First-principles data

Calculations on a defect pair of substitutional Be on the Al site and substitutional Ca on the Al site in w-AlN (charge -1, spin 1/2, about C1 symmetry, nucleus: Al with 4 N at 1.85 to 1.92 Å, 1.92 Å from the atom with the most spin) with PBEsol on HSE06 geometries yield a ²⁷Al quadrupolar coupling constant of 4.96 MHz and a net spin within the atom's Voronoi cell of 0.004 electrons. With r2SCAN on HSE06 geometries, we obtain for Zr on Al's site next to interstitial H in α-Al2O3 [R-3c] (charge -2, spin 1, about C3 symmetry, nucleus: Al with 6 O at 1.83 to 2.02 Å, 3.44 Å from the atom with the most spin, mean of 3 alike) a ²⁷Al quadrupolar coupling constant of -7.48 MHz and a net spin within the atom's Voronoi cell of 0.004 electrons.